Computed values

According to GGA-PBE, NaLaZr2O6 (I-42m) (+1% biaxial strain in the (001) plane) has a calculated min. direct gap of 3.699 eV.